| compound | system | method | remark | d(Mo–O) [Å] | min. Mo-Mo bond distance [Å] | Mo-Mo bond length (max) [Å] | Mo–N bond length to the adsorbate [Å] |
|---|---|---|---|---|---|---|---|
| p(2×1)-O/Mo(110) (0.5 ML, threefold hollow) | surface Mo atom (bonded to O and 10 Mo, and to N of the adsorbate; 0.9 Å below the adsorbate-free surface's top heavy atom) beside reacted Ta(NMe2)5 (split into C8H24N4Ta (on Mo and O) and C2H6N (on Mo)), surface concentration Γ = 0.89 nm⁻² | r2SCAN+rVV10 | other products may be lower | 2.16 | 2.59 | 3.28 | 2.19 |